In experiments on In (I4/mmm), the C11 is 45.3 GPa (tetragonal, single crystal), the C12 is 39.5 GPa (single crystal, 293 K), the C13 is 41.51 GPa (tetragonal, single crystal, 300 K, adiabatic), the C33 is 45.15 GPa (tetragonal, single crystal, 300 K, adiabatic) and the C44 is 6.53 GPa (bct, single crystal, 300 K). When body-centered tetragonal indium metal is calculated with SevenNet-l3i5 (machine-learned potential), the C11 is 32.97 GPa, the C12 is 32.27 GPa, the C13 is 32.63 GPa, the C33 is 37.74 GPa and the C44 is -1.01 GPa.
We ran GGA-PBEsol on TiNi2Au [Fm-3m] (remark: doubtful: the cell is unstable against strain in DFT) and found that its C11 is 168.0 GPa, its C12 is 214.3 GPa and its C44 is 77.06 GPa.